ωB97M-V//r2SCAN+rVV10 gives the reaction O-H* + SiMe3(OMe) + H2O → O-SiMe3* + MeOH + H2O (first ligand exchange) on low-cristobalite SiO2(101) with 4.9 single silanol groups per square nanometre (1.63 nm² cell) (remark: r2SCAN+rVV10 missed its lab check on barriers) an activation energy with respect to the adsorbed reactant of 1.46 eV, an apparent activation energy (TS relative to the separated reactants) of -0.04 eV and an energy barrier of the reverse surface reaction, from adsorbed products of 1.45 eV. rev-vdW-DF2//r2SCAN+rVV10 gives the reaction SiCl2* → SiCl* + Cl* (decomposition of an adsorbed fragment; the group's Cl moves to a surface Ge atom that is bonded to its site) bridging neighbouring atoms of two dimers in one row (Ge and Ge) on otherwise clean Si(001)-2×1, with its top layer of Ge (2.36 nm² cell) (remark: r2SCAN+rVV10 missed its lab check on barriers; the reference surface relaxed to a lower form) an activation energy barrier (E_a) of 0.63 eV and a reverse barrier of 0.58 eV. rev-vdW-DF2//r2SCAN+rVV10 gives the reaction AlH3(NMe3) → AlH3* + NMe3 (AlH3(NMe3) = trihydrido(trimethylamine)aluminium) on amorphous Si3N4 with 4.3×10¹⁴ cm⁻² NH2 and 4.3×10¹⁴ cm⁻² NH (1.16 nm² cell) (remark: r2SCAN+rVV10 missed its lab check on barriers; its edge-sharing tetrahedra may be unusually reactive; one patch of a glass that a learned potential made; the saddle may be that of another motion; the slab has a lower form) an energy barrier with respect to the adsorbed state of 0.39 eV and an apparent barrier (transition state vs. separated reactants) of -0.61 eV. HSE06-D3(BJ)//r2SCAN+rVV10 with a CCSD(T) cluster correction gives the reaction Cl* + H* → HCl(g) (recombinative desorption) at the two atoms of the upper terrace's last dimer (Si-Cl and Si-H) on Si(001)-(2×1) with SB steps having rebonded edges and H passivation away from the reaction site (4.73 nm² cell) (remark: r2SCAN+rVV10 missed its lab check on barriers; a bare dimer is flat rather than buckled in some state) an activation energy barrier (E_a) of 2.75 eV and an energy barrier of the reverse surface reaction, from adsorbed products of 0.08 eV.